DFT results

We ran HSE06 on MnCoP4 (P2/m) (on the lattice of MnRuP4) and found that its density of states N(E) averaged over approximately E_F ± 0.2 eV is 0.086 states/eV per atom, its spin polarization near the Fermi level is -48.60 % and its largest on-site spin moment is 0.986 Bohr magnetons.
When FeSi2 (P4/mmm) (-2% uniaxial strain along [001]) is calculated with HSEsol, the density of states N(E) averaged over approximately E_F ± 0.2 eV is 0.313 states/eV per atom, the avg. Fermi velocity v_F is 3.161 10⁵ m/s, the E_strain is 7.436 meV/atom and the stress along the uniaxial loading direction (positive for tension) is -10.44 GPa.
We ran r2SCAN+SOC on WRu3 (P4/mmm) and found that its density of states N(E) averaged over approximately E_F ± 0.2 eV is 0.914 states/eV per atom.
We ran r²SCAN on Fe3Co4Ge (P4/mmm) (at 4 GPa) and found that its density of states N(E) averaged over approximately E_F ± 0.2 eV is 0.283 states/eV per atom, its spin polarization near the Fermi level is 7.95 % and its largest on-site spin moment is 3.143 Bohr magnetons.